gallium nitride (GaN), Al–N complex (Al_Ga–Nᵢ), charge 0, spin 1/2, about C1 symmetry, nucleus: Ga with 4 N at 1.91 to 1.95 Å, 2.49 Å from the atom with the most spin by r²SCAN on HSE06 geometries => e²qQ/h for ⁶⁹Ga 30.7 MHz, atomic spin population (Voronoi partitioning) 0.031 electrons
beta-gallium oxide, C–F complex (C_O–F_O), charge 0, spin 1/2, on the O site with 3 Ga at a mean 1.91 Å and the O site with 3 Ga at a mean 1.87 Å, about C1 symmetry, nucleus: Ga with 1 C at 1.87 Å and 3 O at 1.87 to 1.90 Å, 1.87 Å from the atom with the most spin by DD-PBE0 on HSE06 geometries (remark: this charge is never the stable one) => e²qQ/h for ⁶⁹Ga -43.5 MHz, atomic spin population (Voronoi partitioning) 0.013 electrons
InGaZnO4 (P2/m), Li on Zn's site, Ga and Zn ordered in rows, charge +1, spin 1, about C1 symmetry, nucleus: Ga with 4 O at 1.84 to 1.87 Å, 2.66 Å from the atom with the most spin by r²SCAN on HSE06 geometries => e²qQ/h for ⁶⁹Ga 8.15 MHz, atomic spin population (Voronoi partitioning) -0.005 electrons